Computed values

Formula  Symmetry  System  Method  Remark  Result
lead monoxide  Pnma, orthorhombic  -  rev-vdW-DF2  -  hole conductivity effective mass (directional harmonic mean) 2.759 m0
La2Ir3CuAl4  C222  -  r2SCAN  -  N(E) within ~0.4 eV of EF 0.660 states/eV per atom
NiCoIn2Sb2  R3m, rhombohedral  (11-20) face, film thickness 8.7 Å  HSE12  -  work function Φ 4.62 eV
SrCuSb  P63/mmc  -  PBEsol  -  formation energy -0.71 eV/atom
Pd6PtCr  P4/mmm, tetragonal  gold-on-platinum substitution, on 1 of 4 sublattice sites  HSE06  doubtful  total spin magnetic moment of the cell 8.166 μB
GaBiO3  Pmc2_1, orthorhombic  germanium-on-bismuth substitution, on 1 of 6 sublattice sites  HSE06  doubtful  calculated largest spacing between adjacent energy levels near the Fermi level 1.327 eV
AgAu3  P6_3/mmc, hexagonal  neutral gold vacancy, 24-atom cell, Ag-rich growth conditions  PBEsol  -  defect formation energy 0.88 eV
Nb2Ba4O9  P6_3/m, hexagonal  cesium-on-barium substitution (site 3 of 3), on 1 of 8 sublattice sites  PBEsol  -  substitutional energy 4.17 eV